HISS gives rhombohedral BaIrCu2 (space group R-3m) (constrained to the BaNiCu2 lattice) a DOS near EF (about ±0.2 eV) of 0.336 states/eV per atom and an average Fermi velocity of 6.321 10⁵ m/s.
DFT-PBEsol gives MnTeS2 (space group R-3m) a DOS near EF (about ±0.2 eV) of 0.701 states/eV per atom, an average Fermi velocity of 3.867 10⁵ m/s, a spin polarization near the Fermi level of -39.68 %, a largest on-site spin moment of 2.060 μB, a magneto-crystalline anisotropy energy (MAE) per volume (positive values favour an easy axis) of -1.137 MJ/m³ and an orbital part of the moment on the most strongly magnetic element of 0.012 μB.
DFT-PBEsol predicts that hexagonal Cu3Al (space group P63/mmc) has a DOS near EF (about ±0.2 eV) of 0.316 states/eV per atom.
DFT-PBEsol predicts that tetragonal Ir5Ni3 (space group I-4m2) (-1.6% (001) biaxial strain) has a DOS near EF (about ±0.2 eV) of 1.507 states/eV per atom, an E_strain of 9.828 meV atom⁻¹ and an average of the two in-plane principal stresses (tension taken as positive) of -8.120 GPa.
DFT-PBEsol gives monoclinic MoIrNi (space group P21/m) a DOS near EF (about ±0.2 eV) of 0.753 states/eV per atom, a Hill-averaged shear modulus GH of 127.4 GPa, a Young's modulus (Voigt–Reuss–Hill average) of 335.4 GPa, a Poisson's ratio (Voigt–Reuss–Hill average) of 0.316, a longitudinal sound velocity vl (polycrystalline) of 5.712 km s⁻¹ and a shear sound speed (polycrystalline) of 2.962 km s⁻¹.
HSE12s gives Pt4Ag3 (space group R3) a DOS near EF (about ±0.2 eV) of 0.408 states/eV per atom.
DFT-HSE06 gives orthorhombic LaNi (space group Cmcm) (-2% (001) biaxial strain) a DOS near EF (about ±0.2 eV) of 0.626 states/eV per atom and an average Fermi velocity of 4.905 10⁵ m/s.
HISS+SOC predicts that tetragonal La2Zn5Al3 (space group P-4m2) (under 3 GPa pressure) (remark: doubtful) has a DOS near EF (about ±0.2 eV) of 0.298 states/eV per atom.